We ran r2SCAN+SOC on a Ge_Sn center in P1 Pd5 Sn1 in #123 (1 out of 4) and found that its substitutional energy is 0.69 eV.

When the (110) surface of RhAg3Zn4 in P4/mmm (4.3 Å film) is calculated with r2SCAN+D3(BJ)-ATM (remark: doubtful: it includes the strain energy of another functional's geometry), the surface energy per unit area is 1.34 J/m^2.